Ti2O3 (R-3c): theory against experiment

### Density
| source | value | notes |
|---|---|---|
| LDA | 4.804 g/cm³ | calculated |
| experiment | 4.574 g/cm³ | X-ray |
| experiment | 4.6 g/cm³ | hexagonal, theoretical density |
| experiment | 4.53 g/cm³ | 298 K |

### Highest zone-center phonon (calculated without LO-TO splitting)
| source | value | notes |
|---|---|---|
| r2SCAN | 550.5 cm⁻¹ | calculated |
| GFN1-xTB (tight binding) | 507.9 cm⁻¹ | calculated |
| PET-OMAD-S (machine-learned potential) | 533 cm⁻¹ | calculated |
| PW91 | 533.6 cm⁻¹ | calculated |
| LDA | 564.1 cm⁻¹ | calculated |
| experiment | 564 cm⁻¹ | 298 K, Eg mode, Raman |

### Band gap
| source | value | notes |
|---|---|---|
| HSE03 | 0.00 eV | calculated |
| PBEsol+D3(BJ) | 0.00 eV | calculated |
| experiment | 0.1 eV | - |